Computed values

| Compound | Case | Functional | Remark | Transition level above valence band of amorphous Si3N4 (+2/+1) [eV] | Transition level below conduction band of amorphous Si3N4 (+2/+1) [eV] | Transition level above valence band of amorphous SiO2 (+2/+1) [eV] | Transition level below conduction band of amorphous SiO2 (+2/+1) [eV] |
|---|---|---|---|---|---|---|---|
| an O vacancy near the interface of SiO2 on Si3N4 | 0.2 Å into the amorphous Si3N4 from interface 1, at a site bonded to 2 Si | HSE06 | one site in one model; a metastable level; the glass itself may hold the carrier; the defect moves or rebonds away from this site; not converged with the cell's size; this method missed its lab check | 0.42 | 4.02 | 2.84 | 4.63 |